DFT results

According to mBEEF, LiLaCu2P2 [P-3m1] (remark: doubtful: it includes the strain energy of another functional's geometry) has a formation enthalpy of -0.9 eV/atom.

At the PBEsol level, Pt10SnPb [Pmma] (periodic 2/2 multilayer) shows a formation enthalpy of -0.1 eV/atom.

At the LAK level, Fe3Co3Ni2 [P2/m] (periodic 1/1 multilayer) (remark: doubtful: it includes the strain energy of another functional's geometry) shows a formation enthalpy of 0.0 eV/atom.

According to PBEsol, YSiGe [P2/c] (periodic 2/2 multilayer) has a formation enthalpy of -0.6 eV/atom.

At the r2SCAN level, Ca2PtRhSi2 [P-4m2] (1 + 1 superlattice) shows a formation enthalpy of -0.9 eV/atom.

According to PBEsol, Ba2AgIrS4 [Amm2] (2 + 2 superlattice) has a formation enthalpy of -1.1 eV/atom.

According to SevenNet-0 (machine-learned potential), Y10CP [R-3m] (1 + 1 superlattice) has a formation enthalpy of -0.3 eV/atom.

According to PBEsol, TaNbRu2Co2Al2 [P-4m2] (periodic 2/2 multilayer) has a formation enthalpy of -0.5 eV/atom.